Calculated properties

| Crystal | System | Theory | Remark | Result |
|---|---|---|---|---|
| zincblende SiGe | chromium atom occupying a silicon lattice site (Cr_Si), an ordered alloy, charge 0, spin 1, about Td symmetry, nucleus: Cr with 4 Ge at 2.48 Å, part of the defect and with the most spin | PBEsol on HSE06 geometries | transition-metal guests' couplings missed their lab check; may be spin-contaminated; the orbital term is left out, and may be large | isotropic ⁵³Cr hyperfine coupling constant 12.1 MHz; chromium-53 anisotropic hyperfine coupling T (A∥ = a_iso + 2T) 0.00 MHz |
| OH adsorbed on β-Si3N4(0001) bearing 6.0 Si–H bonds and 6.0 NH groups per nm² | coverage 0.67 per nm², intact | r2SCAN+rVV10 | at best metastable, as a reacted form is lower in r2SCAN+rVV10; a bond of the surface opens | q_ads (Bader, net) -1.06 e; VL shift upon adsorption 0.95 eV; adsorbate spin magnetic moment from Hirshfeld partitioning (absolute value) 0.26 μ_B |
| W(110), with half a layer of O in threefold hollows (2×1) | band of the skeletal bend at N bonded to two C and two W (mixed with the antisymmetric W-N stretch of N bonded to two C and two W; the lower in wavenumber of 2 such; one mode per cell) at the reacting site after the step SiMe3(NMe2) → SiMe3* + NMe2*, 1.1 nm² cell | r2SCAN+rVV10 | not checked against measurements; the product may have lower forms | I_IR per cell (E ⊥ surface) 0.0 km/mol |
| hexagonal boron nitride | boron–carbon defect pair (B_N–C_N), at the measured lattice, charge 0, spin 1/2, about C1 symmetry, nucleus: B with 2 N at 1.45 to 1.48 Å and 1 C at 1.61 Å, 3.36 Å from the atom with the most spin | DD-PBE0 on HSE06 geometries | - | ¹¹B isotropic HFCC 31.5 MHz; ¹¹B anisotropic hyperfine constant b (A∥ = a + 2b) 3.72 MHz; C_Q(¹¹B) 3.55 MHz; net unpaired spin inside the atomic Voronoi polyhedron 0.039 electrons |
| Pt(111)/monoclinic HfO2(010)/Pt(111) stack | interstitial O (1.9 Å into the monoclinic HfO2(010) from the electrode's outer plane; nearest its centre are O at 0.0 Å, Pt at 2.0 Å and Hf at 2.1 Å) in a stack | PBEsol on r2SCAN geometries | atoms' shifts narrowly missed their lab check; one small model of the interface | defect-induced O 1s BE shift without final-state effects (one atom 2.8 Å from the defect center, lower signed value of the 2 site types there) -0.21 eV; initial-state O 1s core-electron binding energy shift (ΔCEBE) induced by the defect on one atom lying 2.8 Å from its centre, the higher in value of 2 classes at that radius -0.13 eV; Pt 4f ΔBE due to the defect (initial state, single atom, r = 3.2 Å from the defect centre) -0.14 eV; Hf 4f ΔBE due to the defect (initial state, single atom, r = 3.3 Å from the defect centre) -0.02 eV; Pt 4f ΔBE due to the defect (initial state, single atom, r = 3.3 Å from the defect centre) -0.07 eV; O 1s ΔBE due to the defect (initial state, single atom, r = 3.3 Å from the defect centre) -0.13 eV |
| C2H4 adsorption on clean P6_3mc ZnO(10-10) | coverage 0.75 per nm², intact | HSE06-D3//r2SCAN+rVV10 | - | E_ads (negative for stable adsorption) -0.76 eV |
| amorphous phase of In-Ga-Zn-O with 2:3:1 cation stoichiometry | O atom (bonded to 2 In, 1 Ga and 1 Zn; 2.52 Å from the defect) at interstitial H (charge -1; as H on metal; nearest metals Ga at 1.9 Å, Ga at 2.0 Å, In at 2.0 Å, Zn at 2.6 Å and In at 3.3 Å) | DFT (r2SCAN) | such values missed their lab check; a learned potential made the glass; usually not the lowest form at this charge | ¹⁷O C_Q -1.59 MHz; asymmetry η_Q of the quadrupole coupling tensor 0.47 |
| single H-for-Al substitution in the surface plane of RuAl(110) with mixed Al/Ru termination | H sits at the side of the vacancy, whose formation is included | rev-vdW-DF2 | this method missed its lab check on pure metals | E_sub(H_Al), references ½ H2 gas and solid Al 2.56 eV; segregation energy relative to the equivalent site 4.2 Å below the surface (negative if this site is favored) -1.36 eV |